Q: What does HSE06 (partly with r2SCAN force constants) + T-matrix and Boltzmann transport give for Si on Zn's site in ZnTe (F-43m) (neutral, Si relaxed off the site, like an interstitial beside a vacancy) (remark: the same calculation in r2SCAN missed its lab check)?
A: The defect concentration nd that lowers κL by 10% at 300 K is 9.5e+18 cm^-3 and the defect concentration nd that lowers κL by 50% at 300 K is 1.3e+20 cm^-3.

Q: What does HSE06 (partly with r2SCAN force constants) + T-matrix and Boltzmann transport give for interstitial C in β-Si3N4 (P63/m) (charge -2, no free-carrier scattering, averaged over directions) (remark: the same calculation in r2SCAN missed its lab check on dopants that give free carriers; the defect's scattering is probably a little low; this method makes the pure crystal's conductivity far too high; a defect's relative effect may be much too large)?
A: The defect concentration nd that lowers κL by 10% at 300 K is 5.5e+18 cm^-3 and the defect concentration nd that lowers κL by 50% at 300 K is 6.6e+19 cm^-3.

Q: What does r2SCAN + T-matrix and Boltzmann transport give for a Ca atom occupying a C lattice site in 4H-SiC (P63mc) (4H, Ca displaced from the h C lattice site, +3 charge state, 1 unpaired electron, no free-carrier scattering, directional average) (remark: this method missed its lab check on dopants that give free carriers; the defect's scattering is probably a little low; leaves out scattering by the defect's spin or reorientation; may not be converged in the phonon mesh; rough, as its electronic state depends on the k-points)?
A: The defect concentration nd that lowers κL by 10% at 300 K is 2.1e+18 cm^-3 and the defect concentration nd that lowers κL by 50% at 300 K is 3.2e+19 cm^-3.